Simulation summary

When HfCl4 adsorbed on a full inhibitor layer of benzotriazole (bound by benzotriazole → C6H4N3* + ½ H2; 4.7 per nm²) on bare copper(111) (1.48 nm² cell) is calculated with transition-state theory on optB88-vdW//r2SCAN+rVV10 (remark: not checked against measurements; with estimated vibrations), the 150 °C rate constant for desorption as the intact molecule, as log10(k/s⁻¹) is 12.6.
When Mo(CO)6 adsorbed on O-covered TiN(111) (1 ML O in the sites the next N layer would occupy), 1/3 of the O carrying H (0.93 nm² cell) is calculated with transition-state theory on rev-vdW-DF2//r2SCAN+rVV10 (remark: not checked against measurements), the 150 °C rate constant for desorption as the intact molecule, as log10(k/s⁻¹) is 12.8.
We ran transition-state theory on optB88-vdW//r2SCAN+rVV10 on H2 adsorbed on a full inhibitor layer of trimethoxy(phenyl)silane (bound by SiPh(OMe)3 + H* → SiC8H11O2* + CH4O; 2.1 per nm²) on a-SiO2 slab with 4.1 surface OH per nm² (1.45 nm² cell) (remark: r2SCAN+rVV10 missed its lab check on layers' densities and losses; one patch of a glass that a learned potential made; the slab has a lower form) and found that its 150 °C rate constant for desorption as the intact molecule, as log10(k/s⁻¹) is 12.3, its 250 °C rate constant for desorption as the intact molecule, as log10(k/s⁻¹) is 12.2, its 350 °C rate constant for desorption as the intact molecule, as log10(k/s⁻¹) is 12.2 and its 450 °C rate constant for desorption as the intact molecule, as log10(k/s⁻¹) is 12.1.
We ran transition-state theory on HSE06-D3(BJ)//r2SCAN+rVV10 on tetrakis(dimethylamido)hafnium adsorbed on a full inhibitor layer of aniline (bound by aniline + OH* → C6H6N* + H2O; 4.5 per nm²) on a-Al2O3 slab with 7.2 surface OH per nm² (1.11 nm² cell) (remark: not checked against measurements; one patch of a glass that a learned potential made; the slab has a lower form; with estimated vibrations) and found that its 150 °C rate constant for desorption as the intact molecule, as log10(k/s⁻¹) is 11.4 and its 250 °C rate constant for desorption as the intact molecule, as log10(k/s⁻¹) is 12.9.
We ran transition-state theory on HSE06-D3(BJ)//r2SCAN+rVV10 on SiH3Cl adsorbed on H/Si(110) (1 H on each first-layer Si) (1.25 nm² cell) (remark: not checked against measurements) and found that its 150 °C rate constant for desorption as the intact molecule, as log10(k/s⁻¹) is 12.5 and its 250 °C rate constant for desorption as the intact molecule, as log10(k/s⁻¹) is 13.0.
When H2 adsorbed on a full inhibitor layer of methanesulfonic acid (bound by MeSO3H + NH2* → CH3SO3* + NH3; 3.4 per nm²) on amorphous Si3N4 with 4.3 NH2 and 4.3 NH per 100 Å² of surface (1.16 nm² cell) is calculated with transition-state theory on HSE06-D3(BJ)//r2SCAN+rVV10 (remark: r2SCAN+rVV10 missed its lab check on layers' densities and losses; one patch of a glass that a learned potential made; the slab has a lower form), the 150 °C rate constant for desorption as the intact molecule, as log10(k/s⁻¹) is 12.8, the 250 °C rate constant for desorption as the intact molecule, as log10(k/s⁻¹) is 12.8, the 350 °C rate constant for desorption as the intact molecule, as log10(k/s⁻¹) is 12.7 and the 450 °C rate constant for desorption as the intact molecule, as log10(k/s⁻¹) is 12.7.
We ran transition-state theory on optB88-vdW//r2SCAN+rVV10 on HfCl4 adsorbed on a full inhibitor layer of butanethiol (bound by BuSH → C4H9S* + ½ H2; 5.7 per nm²), less one molecule per cell, on bare Ru(0001) (1.57 nm² cell) (remark: not checked against measurements; with estimated vibrations) and found that its 150 °C rate constant for desorption as the intact molecule, as log10(k/s⁻¹) is 11.0, its 250 °C rate constant for desorption as the intact molecule, as log10(k/s⁻¹) is 12.0 and its 350 °C rate constant for desorption as the intact molecule, as log10(k/s⁻¹) is 12.7.
We ran transition-state theory on rev-vdW-DF2//r2SCAN+rVV10 on tetrakis(dimethylamido)hafnium adsorbed on a full inhibitor layer of methanethiol (bound by MeSH → CH3S* + ½ H2; 8.1 per nm²), less one molecule per cell, on bare tungsten(110) (1.48 nm² cell) (remark: not checked against measurements; the reference layer relaxed to a lower form; with estimated vibrations) and found that its 150 °C rate constant for desorption as the intact molecule, as log10(k/s⁻¹) is 12.5.
When tetrakis(dimethylamido)hafnium adsorbed on a full inhibitor layer of ethanol (bound by EtOH → C2H5O* + ½ H2; 5.9 per nm²), less one molecule per cell, on bare Mo(110) (1.54 nm² cell) is calculated with transition-state theory on r2SCAN+rVV10 (remark: not checked against measurements; the reference layer relaxed to a lower form; with estimated vibrations), the 150 °C rate constant for desorption as the intact molecule, as log10(k/s⁻¹) is 12.6.